DFT results

| formula | system | functional | remark | result |
|---|---|---|---|---|
| low-density amorphous structure of InGaZnO4 at 5.24 grams per cubic centimetre | 11 O atoms (those within 4 Å of the defect) at an O vacancy (charge +2; the missing O was bonded to 1 In, 1 Ga and 1 Zn; nearest metals In at 2.5 Å, Zn at 2.7 Å, Ga at 2.8 Å, Zn at 3.0 Å and In at 3.1 Å) | DFT-r2SCAN | not checked against measurements; a learned potential made the glass; without the cell's charged background, about 0.2 eV higher per unit of positive charge | average initial-state O 1s core-level binding energy shift relative to the same atoms in the defect-free structure 0.18 eV |
| amorphous In-Ga-Zn oxide (In:Ga:Zn = 1:2:1) | 13 non-hydroxyl O atoms (those within 4 Å of the defect) at interstitial H (charge -1; as a hydroxyl; nearest metals Zn at 2.3 Å, Zn at 2.4 Å, Ga at 2.5 Å, In at 2.7 Å and In at 3.0 Å) | DFT-r2SCAN | not checked against measurements; a learned potential made the glass; metals trap two of the electrons, and in HSE06 such forms are almost never as stable as charge +1; without the cell's charged background, about 0.2 eV higher per unit of positive charge | average initial-state O 1s core-level binding energy shift relative to the same atoms in the defect-free structure -0.06 eV |
| amorphous Ga-Zn oxide (Ga:Zn = 2:1) | 9 O atoms (those within 4 Å of the defect) at an O vacancy (charge +2; the missing O was bonded to 1 Ga and 2 Zn; nearest metals Ga at 1.9 Å, Zn at 2.9 Å, Ga at 2.9 Å, Zn at 3.0 Å and Zn at 3.1 Å) | DFT-r2SCAN | not checked against measurements; a learned potential made the glass; without the cell's charged background, about 0.2 eV higher per unit of positive charge | average initial-state O 1s core-level binding energy shift relative to the same atoms in the defect-free structure 0.16 eV |
| amorphous In-Ga-Zn oxide (In:Ga:Zn = 3:1:2) | 18 O atoms (those within 4 Å of the defect) at an O vacancy holding one H (charge -1; as H on metal; the missing O was bonded to 3 In and 1 Zn; nearest metals In at 1.7 Å, In at 2.1 Å, In at 2.5 Å, In at 2.7 Å and Zn at 3.7 Å) | DFT-r2SCAN | not checked against measurements; a learned potential made the glass; it may ionize in a larger cell; metals trap two of the electrons, and in HSE06 such forms are almost never as stable as charge +1; without the cell's charged background, about 0.2 eV higher per unit of positive charge | average initial-state O 1s core-level binding energy shift relative to the same atoms in the defect-free structure 0.02 eV |
| amorphous In-Ga oxide (In:Ga = 1:1) | 13 O atoms (those within 4 Å of the defect) at interstitial H (charge -1; as H on metal; nearest metals In at 1.8 Å, Ga at 2.1 Å, In at 2.3 Å, Ga at 3.3 Å and In at 3.4 Å) | DFT-r2SCAN | not checked against measurements; a learned potential made the glass; usually not the lowest form at this charge; without the cell's charged background, about 0.2 eV higher per unit of positive charge | average initial-state O 1s core-level binding energy shift relative to the same atoms in the defect-free structure -0.25 eV |
| a-InGaZnO (In:Ga:Zn = 2:1:2) | 11 O atoms (those within 4 Å of the defect) at an O vacancy holding one H (charge -1; as H on metal; the missing O was bonded to 2 In, 1 Ga and 1 Zn; nearest metals Zn at 1.9 Å, In at 2.0 Å, In at 2.5 Å, Ga at 2.6 Å and Zn at 3.2 Å) | DFT-r2SCAN | not checked against measurements; a learned potential made the glass; metals trap two of the electrons, and in HSE06 such forms are almost never as stable as charge +1; without the cell's charged background, about 0.2 eV higher per unit of positive charge | average initial-state O 1s core-level binding energy shift relative to the same atoms in the defect-free structure 0.08 eV |
| amorphous In-Zn-O with In:Zn = 1:2 | 11 O atoms (those within 4 Å of the defect) at an O vacancy (charge +2; the missing O was bonded to 4 In; nearest metals In at 2.4 Å, In at 2.4 Å, In at 2.5 Å, In at 2.7 Å and Zn at 3.0 Å) | DFT-r2SCAN | not checked against measurements; a learned potential made the glass; the structure isn't a minimum in HSE06; without the cell's charged background, about 0.2 eV higher per unit of positive charge | average initial-state O 1s core-level binding energy shift relative to the same atoms in the defect-free structure 0.03 eV |
| amorphous In-Ga-O with In:Ga = 2:1 | 12 O atoms (those within 4 Å of the defect) at interstitial H (charge -1; as H on metal; nearest metals In at 1.8 Å, In at 2.2 Å, In at 2.5 Å, In at 3.0 Å and In at 3.2 Å) | DFT-r2SCAN | not checked against measurements; a learned potential made the glass; usually not the lowest form at this charge; includes a lasting rearrangement of the glass; without the cell's charged background, about 0.2 eV higher per unit of positive charge | average initial-state O 1s core-level binding energy shift relative to the same atoms in the defect-free structure 0.06 eV |
| amorphous In-Ga oxide (In:Ga = 1:2) | 21 non-hydroxyl O atoms (those within 4 Å of the defect) at an O vacancy holding two H (charge +2; as one H on metal and a hydroxyl; the missing O was bonded to 1 In and 2 Ga; nearest metals Ga at 1.8 Å, In at 2.1 Å, Ga at 2.2 Å, In at 3.3 Å and Ga at 3.6 Å) | DFT-r2SCAN | not checked against measurements; a learned potential made the glass; the structure isn't a minimum in HSE06; without the cell's charged background, about 0.2 eV higher per unit of positive charge | average initial-state O 1s core-level binding energy shift relative to the same atoms in the defect-free structure 0.13 eV |
| amorphous In-Ga-Zn oxide (In:Ga:Zn = 1:1:2) | 12 O atoms (those within 4 Å of the defect) at an O vacancy (charge 0; the missing O was bonded to 1 In, 1 Ga and 2 Zn; nearest metals Zn at 1.6 Å, Zn at 1.7 Å, In at 2.1 Å, Ga at 2.9 Å and Ga at 3.7 Å) | DFT-r2SCAN | not checked against measurements; a learned potential made the glass; includes a lasting rearrangement of the glass | average initial-state O 1s core-level binding energy shift relative to the same atoms in the defect-free structure 0.09 eV |
| amorphous In-Ga-Zn oxide (In:Ga:Zn = 3:1:1) | 13 O atoms (those within 4 Å of the defect) at an O vacancy holding one H (charge +1; as H on metal; the missing O was bonded to 3 In and 1 Ga; nearest metals Ga at 2.0 Å, In at 2.3 Å, In at 2.4 Å, In at 2.5 Å and In at 2.9 Å) | DFT-r2SCAN | not checked against measurements; a learned potential made the glass; without the cell's charged background, about 0.2 eV higher per unit of positive charge | average initial-state O 1s core-level binding energy shift relative to the same atoms in the defect-free structure 0.20 eV |
| amorphous In2O3 | 11 O atoms (those within 4 Å of the defect) at an O vacancy (charge +2; the missing O was bonded to 3 In; nearest metals In at 2.2 Å, In at 2.4 Å, In at 2.6 Å, In at 3.2 Å and In at 3.6 Å) | DFT-r2SCAN | not checked against measurements; a learned potential made the glass; without the cell's charged background, about 0.2 eV higher per unit of positive charge | average initial-state O 1s core-level binding energy shift relative to the same atoms in the defect-free structure 0.09 eV |
| a-InGaZnO (In:Ga:Zn = 1:1:4) | 12 non-hydroxyl O atoms (those within 4 Å of the defect) at interstitial H (charge +1; as a hydroxyl; nearest metals Zn at 2.3 Å, Zn at 2.4 Å, Zn at 2.4 Å, In at 2.5 Å and Zn at 2.6 Å) | DFT-r2SCAN | not checked against measurements; a learned potential made the glass; includes a lasting rearrangement of the glass; without the cell's charged background, about 0.2 eV higher per unit of positive charge | average initial-state O 1s core-level binding energy shift relative to the same atoms in the defect-free structure 0.07 eV |
| Hf0.5Zr0.5O2 (orthorhombic) between two W(001) contacts | model's 10 O atoms bonded to two Zr and one W in the orthorhombic Hf0.5Zr0.5O2 in a stack | PBEsol on r2SCAN geometries | atoms' shifts narrowly missed their lab check; one small model of the interface; the shift's zero is unsure by a few tenths of an eV | mean initial-state O 1s binding-energy shift (relative to the mean line 3 to 5.5 Å from the metal in the orthorhombic Hf0.5Zr0.5O2) 0.10 eV; lowest initial-state O 1s binding-energy shift (relative to the mean line 3 to 5.5 Å from the metal in the orthorhombic Hf0.5Zr0.5O2) -0.04 eV; highest initial-state O 1s binding-energy shift (relative to the mean line 3 to 5.5 Å from the metal in the orthorhombic Hf0.5Zr0.5O2) 0.35 eV |
| a-InGaZnO (In:Ga:Zn = 5:1:6) | 13 non-hydroxyl O atoms (those within 4 Å of the defect) at interstitial H (charge +1; as a hydroxyl; nearest metals Zn at 2.4 Å, Zn at 2.5 Å, In at 2.5 Å, Zn at 2.5 Å and Ga at 2.6 Å) | DFT-r2SCAN | not checked against measurements; a learned potential made the glass; without the cell's charged background, about 0.2 eV higher per unit of positive charge | average initial-state O 1s core-level binding energy shift relative to the same atoms in the defect-free structure 0.13 eV |
| a-InGaZnO (In:Ga:Zn = 5:1:3) | 17 O atoms (those within 4 Å of the defect) at an O vacancy holding one H (charge -1; as H on metal; the missing O was bonded to 2 In, 1 Ga and 1 Zn; nearest metals In at 1.8 Å, In at 1.9 Å, In at 2.7 Å, In at 3.3 Å and Ga at 3.6 Å) | DFT-r2SCAN | not checked against measurements; a learned potential made the glass; it may ionize in a larger cell; metals trap two of the electrons, and in HSE06 such forms are almost never as stable as charge +1; without the cell's charged background, about 0.2 eV higher per unit of positive charge | average initial-state O 1s core-level binding energy shift relative to the same atoms in the defect-free structure -0.11 eV |
| a-InGaZnO (In:Ga:Zn = 2:1:3) | 14 non-hydroxyl O atoms (those within 4 Å of the defect) at interstitial H (charge -1; as a hydroxyl; nearest metals Zn at 2.4 Å, Ga at 2.5 Å, In at 2.7 Å, In at 2.7 Å and In at 2.7 Å) | DFT-r2SCAN | not checked against measurements; a learned potential made the glass; metals trap two of the electrons, and in HSE06 such forms are almost never as stable as charge +1; includes a lasting rearrangement of the glass; without the cell's charged background, about 0.2 eV higher per unit of positive charge | average initial-state O 1s core-level binding energy shift relative to the same atoms in the defect-free structure -0.02 eV |
| a-InGaZnO (In:Ga:Zn = 4:1:1) | 12 O atoms (those within 4 Å of the defect) at an O vacancy (charge 0; the missing O was bonded to 2 In and 2 Ga; nearest metals Ga at 1.5 Å, Ga at 1.7 Å, In at 2.3 Å, In at 2.4 Å and Ga at 3.4 Å) | DFT-r2SCAN | not checked against measurements; a learned potential made the glass; the structure isn't a minimum in HSE06 | average initial-state O 1s core-level binding energy shift relative to the same atoms in the defect-free structure 0.06 eV |
| amorphous In-Ga-Zn oxide (In:Ga:Zn = 2:2:1) | 98 O atoms, defect-free, quenched sample 3 | DFT-r2SCAN | not checked against measurements; a learned potential made the glass | initial-state O 1s core-electron binding energy (CEBE) relative to the mean of all O atoms, averaged across the 3 with bonds to 2 Ga and 1 Zn -0.08 eV; initial-state O 1s core-electron binding energy (CEBE) relative to the mean of all O atoms, averaged across the 15 with bonds to 2 In and 1 Ga -0.14 eV; initial-state O 1s core-electron binding energy (CEBE) relative to the mean of all O atoms, averaged across the 4 with bonds to 2 In and 2 Ga 0.45 eV; average initial-state O 1s binding energy shift of the 11 atoms coordinated by 2 In, 1 Ga and 1 Zn relative to the overall O average -0.08 eV; initial-state O 1s core-electron binding energy (CEBE) relative to the mean of all O atoms, averaged across the 4 with bonds to 2 In and 1 Zn -0.48 eV; initial-state O 1s core-electron binding energy (CEBE) relative to the mean of all O atoms, averaged across the 8 with bonds to 3 In and 1 Ga 0.13 eV |
| a-InGaZnO (In:Ga:Zn = 2:1:1) | 14 O atoms (those within 4 Å of the defect) at an O vacancy holding one H (charge +1; as H on metal; the missing O was bonded to 2 Ga and 1 Zn; nearest metals Ga at 1.9 Å, Zn at 1.9 Å, Ga at 2.4 Å, Ga at 2.4 Å and Ga at 3.4 Å) | DFT-r2SCAN | not checked against measurements; a learned potential made the glass; without the cell's charged background, about 0.2 eV higher per unit of positive charge | average initial-state O 1s core-level binding energy shift relative to the same atoms in the defect-free structure 0.17 eV |
| amorphous HfO2 film on amorphous SiO2 | model's 18 O atoms bonded to four Hf in the amorphous HfO2 in a stack | PBEsol on HSE06 geometries | atoms' shifts narrowly missed their lab check; one small model of the interface | average initial-state O 1s core-level shift relative to the mean binding energy inside the amorphous HfO2 0.22 eV; min ΔE_B(O 1s, initial state) relative to the amorphous HfO2 interior mean -0.26 eV; maximum initial-state O 1s core-level shift relative to the mean line inside the amorphous HfO2 0.59 eV |
| a-InGaZnO (In:Ga:Zn = 1:3:2) | 20 non-hydroxyl O atoms (those within 4 Å of the defect) at an O vacancy holding two H (charge +2; as one H on metal and a hydroxyl; the missing O was bonded to 2 In and 1 Ga; nearest metals Ga at 1.9 Å, In at 2.1 Å, In at 2.2 Å, Ga at 3.2 Å and Ga at 3.2 Å) | DFT-r2SCAN | not checked against measurements; a learned potential made the glass; without the cell's charged background, about 0.2 eV higher per unit of positive charge | average initial-state O 1s core-level binding energy shift relative to the same atoms in the defect-free structure 0.33 eV |
| amorphous In-Zn oxide (In:Zn = 1:1) | 12 non-hydroxyl O atoms (those within 4 Å of the defect) at interstitial H (charge +1; as a hydroxyl; nearest metals Zn at 2.3 Å, Zn at 2.5 Å, In at 2.6 Å, Zn at 2.9 Å and In at 2.9 Å) | DFT-r2SCAN | not checked against measurements; a learned potential made the glass; without the cell's charged background, about 0.2 eV higher per unit of positive charge | average initial-state O 1s core-level binding energy shift relative to the same atoms in the defect-free structure 0.09 eV |
| amorphous In-Zn oxide (In:Zn = 1:3) | 19 O atoms (those within 4 Å of the defect) at an O vacancy holding one H (charge -1; as H on metal; the missing O was bonded to 1 In and 3 Zn; nearest metals In at 1.4 Å, Zn at 1.8 Å, Zn at 2.1 Å, Zn at 2.7 Å and Zn at 3.3 Å) | DFT-r2SCAN | not checked against measurements; a learned potential made the glass; it may ionize in a larger cell; metals trap two of the electrons, and in HSE06 such forms are almost never as stable as charge +1; without the cell's charged background, about 0.2 eV higher per unit of positive charge | average initial-state O 1s core-level binding energy shift relative to the same atoms in the defect-free structure -0.15 eV |
| amorphous In-Ga-O with In:Ga = 3:1 | 11 O atoms (those within 4 Å of the defect) at an O vacancy holding one H (charge +1; as H on metal; the missing O was bonded to 1 In and 2 Ga; nearest metals Ga at 1.7 Å, In at 2.2 Å, Ga at 2.4 Å, Ga at 2.7 Å and Ga at 3.5 Å) | DFT-r2SCAN | not checked against measurements; a learned potential made the glass; without the cell's charged background, about 0.2 eV higher per unit of positive charge | average initial-state O 1s core-level binding energy shift relative to the same atoms in the defect-free structure 0.17 eV |
| HfO2/SiO2 (La-doped) on Si(001) | model's 6 O atoms bonded to two Hf and one Si in the amorphous HfO2 in a stack | PBEsol on HSE06 geometries | atoms' shifts narrowly missed their lab check; one small model of the interface; includes this model's interface dipole | avg. initial-state O 1s CLS w.r.t. the average BE within a-SiO2 on the upper channel face -0.38 eV; minimum initial-state O 1s core-level shift relative to the mean binding energy inside the amorphous SiO2 on the top surface of the channel -0.56 eV; upper end of the range of initial-state oxygen 1s XPS shifts from the mean peak position inside the amorphous SiO2 covering the channel's top face -0.05 eV |
| amorphous Ga-Zn-O with Ga:Zn = 1:1 | 12 non-hydroxyl O atoms (those within 4 Å of the defect) at interstitial H (charge -1; as a hydroxyl; nearest metals Ga at 2.4 Å, Ga at 2.5 Å, Zn at 2.5 Å, Ga at 2.7 Å and Ga at 2.9 Å) | DFT-r2SCAN | not checked against measurements; a learned potential made the glass; metals trap two of the electrons, and in HSE06 such forms are almost never as stable as charge +1; includes a lasting rearrangement of the glass; without the cell's charged background, about 0.2 eV higher per unit of positive charge | average initial-state O 1s core-level binding energy shift relative to the same atoms in the defect-free structure -0.02 eV |
| amorphous HfO2 between W(110) electrodes | model's 7 O atoms bonded to three Hf and one W in the amorphous HfO2 in a stack | PBEsol on r2SCAN geometries | atoms' shifts narrowly missed their lab check; one small model of the interface; the stack has a lower, rebuilt form; the shift's zero is unsure by a few tenths of an eV | average initial-state contribution to the O 1s binding-energy shift, measured from the mean line 3 to 5.5 Å into the amorphous HfO2 from the metal 0.40 eV; lower end of the range of initial-state O 1s XPS shifts relative to the mean line 3 to 5.5 Å away from the metal in amorphous HfO2 0.29 eV; highest O 1s binding energy shift in the initial-state approximation, relative to the average binding energy in amorphous HfO2 at 3–5.5 Å from the metal 0.62 eV |
| non-crystalline Ga2O3 | 12 O atoms (those within 4 Å of the defect) at an O vacancy (charge +2; the missing O was bonded to 4 Ga; nearest metals Ga at 1.9 Å, Ga at 2.1 Å, Ga at 2.4 Å, Ga at 2.6 Å and Ga at 3.1 Å) | DFT-r2SCAN | not checked against measurements; a learned potential made the glass; without the cell's charged background, about 0.2 eV higher per unit of positive charge | average initial-state O 1s core-level binding energy shift relative to the same atoms in the defect-free structure 0.35 eV |
| amorphous HfO2 film on amorphous InGaZnO4 | model's 2 O atoms bonded to two Zn and one In in the amorphous InGaZnO4 in a stack | PBEsol on HSE06 geometries | atoms' shifts narrowly missed their lab check; one small model of the interface | average initial-state O 1s core-level shift relative to the mean binding energy inside the amorphous InGaZnO4 -0.44 eV; min ΔE_B(O 1s, initial state) relative to the amorphous InGaZnO4 interior mean -0.81 eV; maximum initial-state O 1s core-level shift relative to the mean line inside the amorphous InGaZnO4 -0.07 eV |
| (010)-oriented monoclinic ZrO2 between two (001)-oriented TiN electrodes with O added at an areal density of 5.5 nm⁻² | model's 17 O atoms bonded to two Zr and one Ti in the monoclinic ZrO2(010) in a stack | PBEsol on r2SCAN geometries | atoms' shifts narrowly missed their lab check; one small model of the interface; the shift's zero is unsure by a few tenths of an eV | avg. initial-state O 1s CLS w.r.t. the average BE 3–5.5 Å from the metal in m-ZrO2(010) -0.06 eV; lowest O 1s binding-energy shift in the initial-state approximation, with respect to the average for atoms 3–5.5 Å from the metal in monoclinic ZrO2(010) -0.38 eV; max ΔBE_initial(O 1s) vs. the m-ZrO2(010) average at 3–5.5 Å from the metal 0.15 eV |
| amorphous In-Ga-Zn oxide (In:Ga:Zn = 4:2:3) | 10 O atoms (those within 4 Å of the defect) at an O vacancy (charge +2; the missing O was bonded to 1 In, 1 Ga and 1 Zn; nearest metals Zn at 2.2 Å, In at 2.2 Å, Ga at 2.3 Å, Zn at 3.3 Å and In at 3.4 Å) | DFT-r2SCAN | not checked against measurements; a learned potential made the glass; without the cell's charged background, about 0.2 eV higher per unit of positive charge | average initial-state O 1s core-level binding energy shift relative to the same atoms in the defect-free structure -0.04 eV |